Computed values

a-InGaO (In:Ga = 1:5), Ga atom (bonded to 4 O; 2.99 Å from the defect) at an O vacancy (charge +2; the missing O was bonded to 3 Ga; nearest metals Ga at 2.1 Å, Ga at 2.4 Å, Ga at 3.0 Å, Ga at 3.1 Å and Ga at 3.6 Å) by HSE06 on r2SCAN geometries (remark: such values missed their lab check; a learned potential made the glass; includes a lasting rearrangement of the glass) → ⁷¹Ga quadrupolar coupling constant C_Q -35.7 MHz
a-GaZnO (Ga:Zn = 5:1), Ga atom (bonded to 5 O; to 4 O without the defect; 2.61 Å from the defect) at interstitial H (charge -1; as a hydroxyl; nearest metals Ga at 2.3 Å, Ga at 2.4 Å, Ga at 2.6 Å, Zn at 2.7 Å and Ga at 3.1 Å) by LAK on r2SCAN geometries (remark: such values missed their lab check; a learned potential made the glass; metals trap two of the electrons) → ⁷¹Ga quadrupolar coupling constant C_Q -21.9 MHz
amorphous form of Ga2O3, Ga atom (bonded to 4 O; 3.48 Å from the defect) at an O vacancy holding two H (charge +2; as one H on metal and a hydroxyl; the missing O was bonded to 3 Ga; nearest metals Ga at 1.7 Å, Ga at 2.1 Å, Ga at 2.9 Å, Ga at 3.3 Å and Ga at 3.4 Å) by HSE06 on r2SCAN geometries (remark: such values missed their lab check; a learned potential made the glass) → ⁷¹Ga quadrupolar coupling constant C_Q 27.1 MHz